Task: estimate the r²SCAN+rVV10 result for the etch step (*Ge)GeH(OH)2 + HCl(g) → *GeH + GeHCl(OH)2(g) (HCl breaking the last Ge-Ge back bond) on H/Ge(111) at a coverage of one H on every top-layer Ge atom (computational cell spanning 1.25 nm² in the surface plane).
Answer: new Ge-H bond length in the product 1.54 angstrom